First-principles data

We ran LDA on a bilayer of MoSSe (Se-Mo-S from the bottom) on MoSSe (S-Mo-Se from the bottom) in AbA AcA stacking (anion positions in capital letters, lowest atomic plane first) (remark: not checked against measurements) and found that its energy relative to AbA BaB stacking is 72.39 meV per unit cell and its interlayer spacing between the facing atomic planes is 3.770 Å.
We ran rev-vdW-DF2 on a bilayer of H-MoSTe (S-Mo-Te from the bottom) on WSe2 in AbA AcA stacking (sites labeled bottom to top, uppercase for anions and lowercase for cations, strained to the same lattice parameter) (remark: not checked against measurements; sensitive to the choice of valence shells) and found that its energy relative to AbA BaB stacking is 75.93 meV per unit cell and its interlayer spacing between the facing atomic planes is 3.649 Å.
We ran optB86b-vdW on an antiparallel bilayer of WSe2 in AbA CbC stacking (anion positions in capital letters, lowest atomic plane first) (remark: not checked against measurements; sensitive to the choice of valence shells) and found that its energy relative to AbA BaB stacking is 25.08 meV per unit cell and its interlayer spacing between the facing atomic planes is 3.306 Å.
We ran rev-vdW-DF2 on a bilayer of WSSe (Se-W-S from the bottom) on MoSSe (Se-Mo-S from the bottom) midway between AbA BaB and AbA CbC stacking (sites labeled bottom to top, uppercase for anions and lowercase for cations, strained to the same lattice parameter) (remark: not checked against measurements; sensitive to the choice of valence shells) and found that its energy relative to AbA BaB stacking is 23.90 meV per unit cell and its interlayer spacing between the facing atomic planes is 3.236 Å.
We ran r²SCAN+rVV10 on a bilayer of WSSe (S-W-Se from the bottom) on WSSe (Se-W-S from the bottom) with its upper layer shifted 5/12 of the cell's long diagonal from AbA AcA stacking (sites lettered from the bottom, anions in capitals, AbA BaB is at 1/3) (remark: not checked against measurements) and found that its energy relative to AbA BaB stacking is 9.16 meV per unit cell and its interlayer spacing between the facing atomic planes is 3.167 Å.
We ran optB86b-vdW on an antiparallel WSe2/MoSe2 van der Waals bilayer with stacking sequence AbA/CbC (bottom layer first) (sites labeled bottom to top, uppercase for anions and lowercase for cations, strained to the same lattice parameter) (remark: not checked against measurements; sensitive to the choice of valence shells) and found that its energy relative to AbA BaB stacking is 23.71 meV per unit cell and its interlayer spacing between the facing atomic planes is 3.287 Å.
When an antiparallel bilayer of MoSe2 in AbA AcA stacking (anion positions in capital letters, lowest atomic plane first) is calculated with LDA (remark: not checked against measurements), the energy relative to AbA BaB stacking is 76.65 meV per unit cell and the interlayer spacing between the facing atomic planes is 3.748 Å.
When a bilayer of MoSSe (S-Mo-Se from the bottom) on WSe2 midway between AbA BaB and AbA CbC stacking (sites labeled bottom to top, uppercase for anions and lowercase for cations, strained to the same lattice parameter) is calculated with rev-vdW-DF2 in Quantum ESPRESSO on VASP's geometries (remark: not checked against measurements; sensitive to the choice of valence shells), the energy relative to AbA BaB stacking is 21.04 meV per unit cell.
We ran optB86b-vdW on an antiparallel bilayer of H-MoTe2 in AbA CbC stacking (anion positions in capital letters, lowest atomic plane first) (remark: not checked against measurements; sensitive to the choice of valence shells) and found that its energy relative to AbA BaB stacking is 43.46 meV per unit cell and its interlayer spacing between the facing atomic planes is 3.606 Å.
We ran r²SCAN+rVV10 on a bilayer of MoSSe (S-Mo-Se from the bottom) on MoSe2 in AbA AcA stacking (sites lettered from the bottom, anions in capitals, strained to a common lattice) (remark: not checked against measurements) and found that its energy relative to AbA BaB stacking is 72.40 meV per unit cell, its interlayer spacing between the facing atomic planes is 3.744 Å and its electrostatic potential step (vacuum above minus below) is 678.3 mV.
We ran r²SCAN+rVV10 on a bilayer of H-WSTe (Te-W-S from the bottom) on WSe2 in AbA AcA stacking (sites labeled bottom to top, uppercase for anions and lowercase for cations, strained to the same lattice parameter) (remark: not checked against measurements) and found that its energy relative to AbA BaB stacking is 75.64 meV per unit cell, its interlayer spacing between the facing atomic planes is 4.022 Å and its electrostatic potential step (vacuum above minus below) is -1414.3 mV.
When a bilayer of H-MoSTe (Te-Mo-S from the bottom) on MoSe2 with its upper layer shifted 7/12 of the cell's long diagonal from AbA AcA stacking (sites lettered from the bottom, anions in capitals, strained to a common lattice, AbA BaB is at 1/3) is calculated with r²SCAN+rVV10 (remark: not checked against measurements), the energy relative to AbA BaB stacking is 32.97 meV per unit cell, the interlayer spacing between the facing atomic planes is 3.624 Å and the electrostatic potential step (vacuum above minus below) is -1387.3 mV.
When a bilayer of WSSe (S-W-Se from the bottom) on WSe2 with its upper layer shifted 5/12 of the cell's long diagonal from AbA AcA stacking (sites lettered from the bottom, anions in capitals, strained to a common lattice, AbA BaB is at 1/3) is calculated with r²SCAN+rVV10 (remark: not checked against measurements), the energy relative to AbA BaB stacking is 10.00 meV per unit cell, the interlayer spacing between the facing atomic planes is 3.245 Å and the electrostatic potential step (vacuum above minus below) is 647.2 mV.